Simulation summary

| formula | method | remark | inter-sample standard deviation of the diffusivity activation energy, charge state +1, between 100 and 400 °C [eV] |
|---|---|---|---|
| hydrogen interstitial (H_i) in a-In-Ga-Zn-O with In:Ga:Zn = 10:1:1 | HISS + transition-state theory with r²SCAN prefactors | a learned potential made the glass; the activation energy is too high, to judge by measurements | 0.15 |
| a-SnO2:H_i | r²SCAN + transition-state theory | a learned potential made the glass; the activation energy is too high, to judge by measurements on In-Ga-Zn oxides | 0.18 |